| compound | symmetry | system | functional | remark | defect formation enthalpy ΔH_f [eV] |
|---|---|---|---|---|---|
| Ca2RhGeSn | C2/m | neutral rhodium vacancy, 30-atom cell, chemical potentials of the pure elements | DFT (r2SCAN) | - | 2.16 |
| In6AlAs5Sb2 | P1 | neutral indium self-interstitial, 28-atom cell, chemical potentials of the pure elements | DFT (PBEsol) | doubtful | 2.17 |
| La5CSe4 | I4 | neutral interstitial hydrogen atom, 40-atom cell, chemical potentials of the pure elements | DFT (r2SCAN) | - | -0.35 |
| CsNa2CuO2 | I4/mmm | neutral Na vacancy, 30-atom cell, from the pure elements | N12 | doubtful: it includes the strain energy of another functional's geometry | 1.64 |
| ScHfRhZn | F-43m | neutral rhodium vacancy, 32-atom cell, chemical potentials of the pure elements | hybrid DFT (HSE06) | doubtful: it includes the strain energy of another functional's geometry | 3.41 |
| MgCd2Hg2Te5 | Cm | neutral mercury self-interstitial, 30-atom cell, chemical potentials of the pure elements | r²SCAN+SOC | doubtful: it includes the strain energy of another functional's geometry | 1.24 |
| In4Ga4As3Sb5 | P1 | neutral gallium vacancy (site 3 of 4), 32-atom cell, chemical potentials of the pure elements | DFT (r2SCAN) | doubtful | 2.48 |
| Pd5HgP | P4/mmm | neutral mercury vacancy, 28-atom cell, chemical potentials of the pure elements | hybrid DFT (HSE06) | doubtful: it includes the strain energy of another functional's geometry | 2.47 |